Simulation summary

At the HSEsol level, TaLaAs in P4/nmm (remark: doubtful) shows a density of electronic states g(E) within roughly 0.2 eV on either side of the Fermi level of 0.675 states/eV per atom. At the DFT (r2SCAN) level, CrV2Nb3 in Cmmm (under biaxial strain of +3.6% in the (001) plane) shows a density of electronic states g(E) within roughly 0.2 eV on either side of the Fermi level of 1.374 states/eV per atom, an E(ε) − E(0) of 28.09 meV/atom and an average of the two in-plane principal stresses (tension taken as positive) of 8.285 GPa. According to DFT-PBEsol, TiTaCo2Si2 in Amm2 (-2.4% biaxial strain in the (010) plane) has a density of electronic states g(E) within roughly 0.2 eV on either side of the Fermi level of 0.798 states/eV per atom, an E(ε) − E(0) of 5.251 meV/atom and an average of the two in-plane principal stresses (tension taken as positive) of -2.632 GPa. At the r²SCAN+SOC level, Co2Si (dicobalt silicide) in Fm-3m (under biaxial strain of -2% in the (001) plane) shows a density of electronic states g(E) within roughly 0.2 eV on either side of the Fermi level of 1.188 states/eV per atom, a maximum site-projected spin moment of 0.486 Bohr magnetons and a maximum absolute local orbital moment of 0.029 Bohr magnetons. According to hybrid DFT (HSE06), Rh3Nb in Pm-3m (under biaxial strain of -2% in the (111) plane) has a density of electronic states g(E) within roughly 0.2 eV on either side of the Fermi level of 0.350 states/eV per atom, a mean Fermi velocity ⟨vF⟩ of 7.129 10⁵ m/s, an E(ε) − E(0) of 24.55 meV/atom and an average of the two in-plane principal stresses (tension taken as positive) of -14.38 GPa. According to hybrid DFT (HSE06), Co8N in Fm-3m (remark: doubtful: the cells may be in different spin or electronic states, so their differences needn't come from the stated change) has a density of electronic states g(E) within roughly 0.2 eV on either side of the Fermi level of 0.418 states/eV per atom, a spin polarisation near the Fermi level of -35.69 % and a maximum site-projected spin moment of 1.991 Bohr magnetons. According to hybrid DFT (HSE06), GaZn2Ti3 in P4/mmm has a density of electronic states g(E) within roughly 0.2 eV on either side of the Fermi level of 0.672 states/eV per atom. According to optB88-vdW, PdTiHf in P4/nmm has a density of electronic states g(E) within roughly 0.2 eV on either side of the Fermi level of 0.728 states/eV per atom.